{"compound": "the reaction HCO* → CO* + H* on Ir(111)", "method": "rev-vdW-DF2", "remark": "not checked against measurements", "reaction energy at infinite separation of the adsorbed species [eV]": -1.07}
{"compound": "reaction RhCp(CO)2* → RhCp(CO)* + CO* on Rh(111) precovered with 5.1 O per nm²", "system": "1.57 nm² cell", "method": "RPBE//rev-vdW-DF2", "remark": "the saddle has no imaginary mode on a rigid slab", "energy barrier for the surface reaction from the adsorbed initial state [eV]": 0.04, "transition-state energy relative to the gas-phase reactant [eV]": -0.73, "transition-state destabilization relative to the clean surface, both energies referenced to the gas (positive = less stable) [eV]": 0.66}
{"compound": "C16 Zr₂Rh", "system": "r2SCAN structure", "method": "r²SCAN+SOC", "remark": "the lattice has imaginary phonons at 295 K in one or more functionals", "⟨v_F⟩ [×10⁵ m/s]": 2.82}
{"compound": "hydroxylated α-quartz SiO₂(0001) with 9.7 geminal silanols per nm²", "system": "etch step (*O)2Si(OH)2 + HF(g) + H2O(g) → (*O)SiF(OH)2 + *OH + H2O(g) (HF breaking the Si-O back bond, with H2O as the proton's relay), 1.44 nm² cell", "method": "ωB97M-V//r²SCAN+rVV10", "remark": "r2SCAN+rVV10 missed its lab check on barriers; a better way to the gas may need less", "effective barrier including desorption, defined as the largest rise from any state to a later state [eV]": 1.43}
{"compound": "the aqueous equilibrium C5H8O2 ⇌ C5H7O2⁻ + H⁺", "system": "ligand, in any protonation state: acetylacetonate", "method": "PBE0-D3(BJ)/SMD//B3LYP-D4 with no outer waters and a literature proton hydration energy", "remark": "the same calculation in ωB97M-V/SMD missed its lab check; the method's mean absolute error on like measurements is 3.8 log units", "pKa value at 25 °C": 13.2}
{"compound": "gas-phase reaction InCl2(NSi2H6) → InCl2 + NSi2H6", "system": "NSi2H6: disilylamido", "method": "a collision-limit estimate on ωB97M(2)//PBE0-D3(BJ)", "remark": "not checked against measurements", "maximum possible log10 k∞ at 200 °C, k∞ in s⁻¹": -16.4, "maximum possible log10 k∞ at 300 °C, k∞ in s⁻¹": -10.1, "maximum possible log10 k∞ at 400 °C, k∞ in s⁻¹": -5.7}
{"compound": "thermal ALD of TiAl on Al-terminated γ-TiAl(110) from TiBr4, then Al(CH3)3", "system": "doses: 10 Pa for 2 s then 100 Pa for 10 s, with 5 s purges", "method": "a mean-field microkinetic model on optB88-vdW//rev-vdW-DF2 (worse than guessing on published processes)", "remark": "this model missed its lab check; saturation is unsure, as dense layers rebuild the surface; no growth of TiAl, with solid TiC favoured; that may be false, as this functional puts deposition too far uphill; not yet steady", "net growth per cycle (GPC) of Al at 100 °C [atoms/nm²]": 0.00, "net growth per cycle (GPC) of Ti at 100 °C [atoms/nm²]": 0.023, "net growth per cycle (GPC) of Al at 300 °C [atoms/nm²]": 0.028, "net growth per cycle (GPC) of Ti at 300 °C [atoms/nm²]": 0.00}
{"compound": "ferroelectric orthorhombic hafnium oxide", "system": "Ti_Hf defect, net spin 2 μB at charge +2 and 1 μB at charge +1", "method": "HSE06 + one-dimensional multiphonon theory", "remark": "the same atoms are lower as another defect; such values missed their lab check badly, and real capture can be far faster", "direct nonradiative multiphonon hole capture cross section at T = 300 K, initial charge state +1 [cm²]": 4.5e-18, "direct nonradiative multiphonon hole capture cross section at T = 150 K, initial charge state +1 [cm²]": 1.3e-19, "direct nonradiative multiphonon hole capture cross section at T = 450 K, initial charge state +1 [cm²]": 2.3e-17, "C_p (300 K, direct multiphonon capture, defect charge q = +1 before capture) [cm³/s]": 2.8e-11, "activation energy of the hole capture cross section near 300 K for charge state +1 [eV]": 0.12}